DFT results

When V_O + H near the Al<sub>2</sub>O<sub>3</sub>/Al<sub>0.25</sub>Ga<sub>0.75</sub>N(0001) interface (depth 0.8 Å in a-Al<sub>2</sub>O<sub>3</sub> from interface 1 with the Ga face (0001) of Al<sub>0.25</sub>Ga<sub>0.75</sub>N) is calculated with HISS (remark: one site in one model; shallow levels aren't counted; the passivant doesn't stay bonded at the defect; a nearby site is lower; a lower state of another sort isn't counted), the stable charge with the Fermi level at the VBM of Al0.25Ga0.75N is 3 e and the stable charge with the Fermi level at the CBM of Al0.25Ga0.75N is 1 e.
When an N DB with two Si back bonds near the Si<sub>3</sub>N<sub>4</sub>/Al<sub>0.25</sub>Ga<sub>0.75</sub>N interfaces on the polar faces (amorphous Si<sub>3</sub>N<sub>4</sub> on Al<sub>0.25</sub>Ga<sub>0.75</sub>N(0001) (metal polarity), interface 1, 5.3 Å into the Si<sub>3</sub>N<sub>4</sub>) is calculated with HSE06 (remark: one site in one model; shallow levels aren't counted), the stable charge with the Fermi level at the VBM of Al0.25Ga0.75N is 1 e and the stable charge with the Fermi level at the CBM of Al0.25Ga0.75N is -1 e.